Computed values

With r2SCAN+U, we obtain for UTa3O10 (Fddd) a local magnetic moment on U of 0.78 μ_B.
With DFT (r2SCAN), we obtain for K3CmSi2O7 (P63/mmc) a μ_Cm of 6.40 μ_B.
Calculations on Sr2TiRuO6 (I4/m) with DFT (r2SCAN) yield a local magnetic moment on Ti of -0.08 μ_B and a local magnetic moment on Ru of 1.12 μ_B.
Calculations on RbEu2Br5 (I4/mcm) with r2SCAN+rVV10 yield a local magnetic moment on Eu of 6.90 μ_B.
With r2SCAN+rVV10, we obtain for aubertite (CuAl(SO4)2Cl·14H2O) a local magnetic moment on Cu of 0.76 μ_B.
With DFT (r2SCAN), we obtain for NiRh2Ir9 (P4/mmm) a local magnetic moment on Ni of 0.86 μ_B.
Calculations on Hf2TiCo2Pd2As4 (Pm) with DFT (r2SCAN) yield a local magnetic moment on Ti of -0.06 μ_B.
With r2SCAN+U, we obtain for K3Pu(BO3)2 (C2/m) a local magnetic moment on Pu of 4.44 μ_B.
Calculations on Cu3Ni2RhO6 (C2/m) with r2SCAN+U yield a local magnetic moment on Ni of 1.56 μ_B and a local magnetic moment on Rh of -0.42 μ_B.
Calculations on FrLiAmO3 (Cmcm) with DFT (r2SCAN) yield a local magnetic moment on Am of 4.78 μ_B.
With DFT (r2SCAN), we obtain for Na2Tl3OsO6 (C2/m) a local magnetic moment on Os of 0.47 μ_B.
Calculations on ScCo4Sn4Ge2 (I-42m) with DFT (r2SCAN) yield a local magnetic moment on Sc of 0.05 μ_B and a local magnetic moment on Co of 0.29 μ_B.
With DFT (r2SCAN), we obtain for Ce2PoO2 (I4/mmm) a local magnetic moment on Ce of 0.93 μ_B.
With r2SCAN+U, we obtain for Rb4NaCe3O8 (R-3m) a local magnetic moment on Ce of 0.34 μ_B.
With r2SCAN+U, we obtain for RbNi3(CO3)4 (R32) a local magnetic moment on Ni of 1.67 μ_B.
With r2SCAN+U, we obtain for KCaUCl6 (P-31c) a local magnetic moment on U of 2.72 μ_B.